* ordered In0.75Al0.25Sb0.5As0.5 (R3m), +2.4% biaxial strain in (0001), no Poisson relaxation: DFT-HSE06 average DOS within approximately ±0.2 eV of the Fermi level 0.026 states/eV per atom, strain energy 12.74 meV/atom, average in-plane stress (σxx + σyy)/2 (tensile > 0) 2.667 GPa
* Ca2N2S (C2/c): DFT-HSE06 VRH shear modulus G 31.18 GPa, E_VRH 78.65 GPa, Poisson's ratio (Voigt–Reuss–Hill average) 0.261, longitudinal wave speed cL in a polycrystal 6.125 km/s, polycrystalline transverse sound velocity 3.482 km/s, θD from the mean sound velocity 438.8 K
* ordered CsBeBr0.5Cl2.5 (Cm): DFT-PBEsol E_f -1.7 eV per atom
* NaLiCdO2 (P3m1): DFT-PBEsol calculated Eg (direct) 0.942 eV
* L10 NiFe, uniaxial strain ε = +1.5% along [100]: MACE-MPA-0 (machine-learned potential) strain energy 1.923 meV/atom, axial stress under uniaxial loading (tensile positive) 3.514 GPa
* Cu6Si2N (Fm-3m): r2SCAN-L E_f 0.3 eV per atom
* CsZnSb (P63/mmc): mBJ effective mass of electrons 0.42 m_e
* delta-WN (P-6m2): DFT-r2SCAN a-axis lattice constant 2.857 Å, c-axis lattice parameter 2.899 Å, volumetric mass density 16.03 g/cm³, ⟨dNN⟩ 2.196 Å, average distance between W and its 6 nearest neighbours 2.196 Å; vs experiment: a = 2.893, c = 2.826 Å (delta, hexagonal), density = 15940 kg/m³ (hexagonal)